Simulation summary

## Mo5Ni2 (C2/m), at 3 GPa
DFT-HSE06 results
calculated bandgap energy: 0.0 eV

## BiTiBaNaO6 (F-43m, no. 216), +1% biaxial (001) strain at constant perpendicular cell length
DFT-HSE06 results
remark: doubtful: two programs disagree under PBEsol
calculated bandgap energy: 2.1 eV

## TlCu2InCl6 (R-3), -1.5% uniaxial strain along [11-20]
GW (G0W0@r2SCAN) results
calculated bandgap energy: 2.7 eV

## PbNi6Ti (P4/mmm, no. 123)
rMS-RPBEl results
calculated bandgap energy: 0.0 eV

## InSrBaSbO6 (F-43m, no. 216), in the unit cell of BaSrNiSbO6
DFT-HSE06 results
calculated bandgap energy: 4.3 eV

## Fe3Se2 (Cmcm)
DFT-PBEsol results
calculated bandgap energy: 0.0 eV

## V3Co (Pm-3n), -3% uniaxial strain along [001], other dimensions held
DFT-HSE06 results
calculated bandgap energy: 0.0 eV

## Cr7Ge (Pm-3), +2% biaxial strain in the (111) plane, other dimensions held
DFT-HSE06 results
calculated bandgap energy: 0.0 eV